Calculated properties

Formula  Symmetry  Method  Remark  Electron effective mass [m_e]
C10H4F2O2Se  Pnma, #62  PBEsol+D3(BJ)  -  2.67
Y4Hf3Ge3O18  Cm, #8  r²SCAN  doubtful  0.70